Simulation summary

Crystal  System  Theory  Remark  Result
silicon (space group Fd-3m) with a substitutional zinc concentration of 1.5×10²¹ atoms/cm³ (3.12 at.%)  periodic dopants in charge state q = 0, undoped lattice parameters from r2SCAN, w/o SOC  r²SCAN  not checked against measurements  number of free holes per dopant 2
F-43m InAs containing 5.6×10²⁰ cm⁻³ of Mn_In defects (3.12% of In sites)  periodic dopant array, charge state q = 0, cell fixed to the undoped r2SCAN+rVV10 lattice, no SOC  TASK on r2SCAN geometries  not checked against measurements; one dopant per cell can't show mixed charge states  number of free holes per dopant 1
F-43m CdTe containing 4.5×10²⁰ cm⁻³ of Sb_Te defects (3.12% of Te sites)  periodic dopant array, charge state q = 0, cell fixed to the undoped r2SCAN+rVV10 lattice, no SOC  TASK on r2SCAN geometries  not checked against measurements  number of free holes per dopant 1
2H-WSe2 (P63/mmc) substitutionally doped with antimony to 6.7×10²⁰ cm⁻³ (2.08% of the selenium sites)  periodically doped bulk layered solid, neutral dopants, cell held at the pristine r2SCAN+rVV10 size and shape, no spin-orbit interaction  HSE06 on r2SCAN+rVV10 geometries  not checked against measurements  number of free holes per dopant 1; theoretical band gap of the undoped host 1.497 eV
Be-doped GaAlAs2 (P-4m2, 6.25% of Al sites substituted, 6.8×10²⁰ cm⁻³)  long-range-ordered alloy, regularly spaced neutral dopants, constrained to the pristine r2SCAN cell, no SO coupling  TASK on r2SCAN geometries  not checked against measurements  number of free holes per dopant 1
InAlP2:Cd (P-4m2, 12.5% of In sites, [Cd] = 1.4×10²¹ cm⁻³)  long-range-ordered alloy, regularly spaced neutral dopants, constrained to the pristine r2SCAN cell, no SO coupling  TASK on r2SCAN geometries  not checked against measurements  number of free holes per dopant 1
Ge:Mg (Fd-3m, [Mg] = 3.4×10²⁰ cm⁻³, 0.781% of Ge sites)  neutral dopants in a periodic supercell, undoped r2SCAN lattice parameters, without SOC, CBM taken at L  TASK on r2SCAN geometries  not checked against measurements  number of free holes per dopant 2
BAs (F-43m) with Si on 1.56% of the As sites (5.7×10²⁰ cm⁻³)  periodic array of neutral dopants, at the undoped r2SCAN lattice, no spin-orbit coupling  TASK on r2SCAN geometries  not checked against measurements  number of free holes per dopant 1
crystalline GaAs (F-43m) containing 6.25 Sn_As impurities per hundred As sites (1.4×10²¹ cm⁻³)  periodic dopants in charge state q = 0, undoped lattice parameters from r2SCAN, w/o SOC  r²SCAN  not checked against measurements  number of free holes per dopant 1
crystalline SiGe (F-43m) containing 6.25 Be_Si impurities per hundred Si sites (1.5×10²¹ cm⁻³)  long-range-ordered alloy, regularly spaced neutral dopants, constrained to the pristine r2SCAN cell, no SO coupling  r²SCAN  not checked against measurements  number of free holes per dopant 2
Si3Ge (P-4m2) with In on 3.12% of the Ge sites (3.8×10²⁰ cm⁻³)  ordered alloy, periodic array of neutral dopants, at the undoped r2SCAN lattice, no spin-orbit coupling  TASK on r2SCAN geometries  not checked against measurements  number of free holes per dopant 1